Simulation summary

Cu(111)/bcc Ta(110) CSL heterointerface containing Sn, most stable site, one solute atom per 0.78 nm², matched at 14:10 surface cells, rotated by 10.2°, Ta strained by 3.1% and -2.7% | r2SCAN meta-GGA (remark: an idealized interface, with no sites tried inside the Ta) | distance from the Sn solute to the nearest Cu atom: 2.58 Å | distance from the Sn solute to the nearest Ta atom: 2.78 Å | net atomic charge of the Sn solute (Bader): -0.02 e | Voronoi atomic volume of segregated Sn: 14.5 Å³